DFT results

Formula  Case  Method  Remark  q_ads (Bader, net) [e]  Adsorbate-induced shift of the vacuum level [eV]
acetic acid adsorbed on amorphous SiO2 with 2.1 OSiMe3 and 2.1 OH per nm²  molecular adsorbate, areal density 0.69 nm⁻²  r2SCAN+rVV10  one small patch, and a learned potential made the glass; the surface is metastable, as it has a lower form; at best metastable, as a reacted form is lower in r2SCAN+rVV10  0.01  -0.18